We ran HSE on Ca substituting for Ga adjacent to N substituting for O in monoclinic Ga₂O₃ (charge +3, spin 1/2, on the O site with 3 Ga at a mean 1.91 Å and the Ga site with 6 O at a mean 2.00 Å, about C1 symmetry, nucleus: Ga with 4 O at 1.78 to 2.02 Å, 2.76 Å from the atom with the most spin) (remark: the isotropic part lacks core polarization) and found that its smallest-magnitude principal value of the ⁶⁹Ga hyperfine tensor is 46.1 MHz, its ⁶⁹Ga A-tensor eigenvalue of intermediate magnitude is 46.7 MHz and its largest-magnitude principal value of the ⁶⁹Ga hyperfine tensor is 64.1 MHz.
We ran HSE on In on Ga's site next to Mg on Ga's site in wurtzite GaN in P63mc (charge 0, spin 1/2, about C1 symmetry, nucleus: Ga with 4 N at 1.92 to 1.95 Å, 5.05 Å from the atom with the most spin) (remark: may not be the lowest state of this charge; the cell is far too small for this state; sensitive to the k-mesh; the isotropic part lacks core polarization) and found that its smallest-magnitude principal value of the ⁶⁹Ga hyperfine tensor is -31.0 MHz, its ⁶⁹Ga A-tensor eigenvalue of intermediate magnitude is -35.3 MHz and its largest-magnitude principal value of the ⁶⁹Ga hyperfine tensor is -36.3 MHz.